DFT results

## OH-terminated amorphous SiO₂ (4.1 OH nm⁻²), band of the wag of CH2 bonded to C and N (mixed with the umbrella of CH3 bonded to C; 2 modes per cell) at the reacting site before the step O-H* + (O)2Hf(NEtMe)2* → (O)3Hf(NEtMe)* + HNEtMe (earlier: Hf(NEtMe)4 binds at O-H and loses NEtMe as HNEtMe, then the grafted group loses NEtMe as HNEtMe to another O-H), 1.5 nm² cell
rev-vdW-DF2 results
remark: not checked against measurements; one small patch, and a learned potential made the glass
IIR per cell (E ⊥ surface): 0.9 km/mol